{"compound": "Cs5CuPoO2", "space_group": "P4/mmm", "method": "r2SCAN+rVV10", "mean Bader charge on cesium atoms [e]": 0.74, "mean Bader charge on copper atoms [e]": 0.32, "mean Bader charge on polonium atoms [e]": -1.39, "mean Bader charge on oxygen atoms [e]": -1.33}
{"compound": "AgH3F4", "space_group": "R-3c, #167", "method": "r2SCAN", "mean Bader charge on silver atoms [e]": 0.84, "mean Bader charge on hydrogen atoms [e]": 0.75, "mean Bader charge on fluorine atoms [e]": -0.77}